Calculated properties

Compound & Case & Theory & Remark & Portion of the band attributable to the stated motion [%] \\
\hline
hydroxylated α-cristobalite SiO2(101) (single silanols, 4.9 OH/nm²) & band of the bend of OH bonded to Si (mixed with the motion of the slab's own bonds; Si-O stretch of OH bonded to Si; 2 modes per cell) at the reacting site before the step O-H* + InMe3 → O-InMe2* + CH4, in-plane cell area of 1.6 nm² & r²SCAN+rVV10 & - & 54 \\
HfO2(-111) (monoclinic, hydroxylated, terminal OH 2.3/nm², bridging OH 2.3/nm²) & band of the wag of CH2 bonded to C and Zn (mixed with the rock of CH3 bonded to C; one mode per cell) at the reacting site after the step O-H* + ZnEt2 → O-ZnEt* + C2H6, in-plane cell area of 1.3 nm² & r²SCAN+rVV10 & the product may have lower forms & 51 \\
H-terminated Si(110) (apart from the reaction site) & band of the bend of SiH bonded to three Si (mixed with the bend of SiH bonded to Ge and two Si; 2 modes per cell) at the reacting site after the step SiH2Cl2(g) → SiHCl2* + H* (at two bonded surface atoms (bare Ge and bare Ge)), in-plane cell area of 1.3 nm² & r²SCAN+rVV10 & the product may have lower forms & 63 \\
hydroxylated α-Al2O3(0001) surface with 15.3 bridging OH groups per nm² & band of the bend of CH bonded to two C and Hf (mixed with the C-C stretch of CH bonded to two C and Hf; the highest in wavenumber of 8 such; one mode per cell) at the reacting site after the step O-H* + Hf(MeCp)2Me(OMe) → O-Hf(MeCp)2(OMe)* + CH4, in-plane cell area of 1.4 nm² & r²SCAN+rVV10 & the product may have lower forms & 44 \\
β-Si3N4(0001) with 6.0 NH2 and 6.0 NH per nm² & band of the antisymmetric Si-N stretch of NH bonded to two Si (one mode per cell) at the reacting site before the step N-H* + Hf(NMe2)4 → N-Hf(NMe2)3* + HNMe2, 1.5 nm² cell & r²SCAN+rVV10 & less sure, as it couples to atoms that were held & 62 \\
AlN(0001), with NH2 on three in four of the top Al atoms and NH3 on the rest & band of the wag of NH2 bonded to Al (mixed with the torsion of NH2 bonded to Al; motion of the slab's own bonds; the 3rd highest in wavenumber of 3 such; 6 modes per cell), 1.0 nm² cell & r²SCAN+rVV10 & the slab has an unscreened polarization field & 40 \\